Q: What does r²SCAN give for a Mo_V center (next to 4 Co, 6 Ga and 4 V) in V3Co2Ga2 [R-3m] (1/12 substitution) (remark: doubtful)?
A: The energy of substitution is 0.43 eV.

Q: What does r²SCAN give for an Al_Co center in ScCo2ZnGe2 [P-3m1] (1/12 substitution)?
A: The energy of substitution is 0.85 eV.

Task: estimate the PBEsol result for La3Ni4Ga2 (010) [C2/m] (4.2-Å-thick slab).
Answer: N(E) within ~0.2 eV of E_F 0.769 states/eV per atom

Task: estimate the MACE-MPA-0 (machine-learned potential) result for La4Fe3CoSn4N4 [I-42m].
Answer: Hill-averaged shear modulus G_H 25.06 GPa, E_Hill 68.66 GPa, maximum phonon frequency at Γ (simulation cell) 414.0 cm^-1, ΔE_mix vs. P4/nmm LaCoSnN and P4/nmm LaFeSnN 12.44 meV/atom, Poisson's ratio (Voigt–Reuss–Hill average) 0.370 and polycrystalline longitudinal sound velocity 4.000 km/s

Task: estimate the r²SCAN result for a Sb_Te center (next to 3 Cd and 1 Hg) in MgCd2Hg4Te7 [Cm] (1/21 substitution) (remark: doubtful).
Answer: energy of substitution 1.46 eV

Task: estimate the LDA result for In2AlNP2 [Imm2] (remark: doubtful: it includes the strain energy of another functional's geometry).
Answer: formation energy per atom -0.31 eV atom⁻¹

Q: What does B3LYP give for a Fe_Pt center (site 2 of 2) in SnPt4S10 [P-1] (1/8 substitution)?
A: The calculated widest band gap in the vicinity of the Fermi level is 1.461 eV, the calculated occupied-unoccupied gap is 1.461 eV, the total spin magnetic moment of the cell is 2 μB and the largest on-site spin moment is 2.357 μB.

Task: estimate the PBEsol result for CsMgInAs2 [C2/m].
Answer: softest optical mode frequency at q = 0 (negative if unstable) 37.26 cm^-1

Q: What does r²SCAN give for Zr2Sn (100) [I4/mmm] (9.3-Å-thick slab)?
A: The N(E) within ~0.2 eV of E_F is 1.089 states/eV per atom.

Q: What does HSEsol give for the (100) surface of Ta3NbP4 [Imm2] (6.6 Å film) (remark: doubtful: it includes the strain energy of another functional's geometry)?
A: The surface energy σ is 2.88 J m-2.

Q: What does MACE-MPA-0 (machine-learned potential) give for PdPb2 (100) [I4/mcm] (17.2-Å-thick slab)?
A: The surface energy σ is 0.50 J m-2.

Task: estimate the r²SCAN+rVV10 result for a Hg_Cd center (site 1 of 2) in MgCd3Te4 [Pmm2] (1/12 substitution) (remark: doubtful: it includes the strain energy of another functional's geometry).
Answer: energy of substitution 0.75 eV

Q: What does LDA give for Pb2Sn2HgS5 (010) [Cm] (6.2-Å-thick slab)?
A: The electron affinity is 4.28 eV.

Task: estimate the PBEsol result for a neutral Pt_Zn center in HfRhPtZn [I-4m2] (32-atom supercell, elemental reference states).
Answer: energy of formation -0.21 eV

Q: What does rMGGAC give for a sheet of Hf3ZrS8 [R-3m] (1 layer)?
A: The VBM depth below vacuum is 6.99 eV.

Q: What does HSE06+D3 give for a nanosheet of Sb2OSSe [C2/m] (1L nanosheet)?
A: The average nearest-neighbor distance is 2.291 Å, the separation of the outermost nuclei along the surface normal is 3.543 Å, the lattice constant a is 4.082 Å and the unit-cell parameter b is 10.31 Å.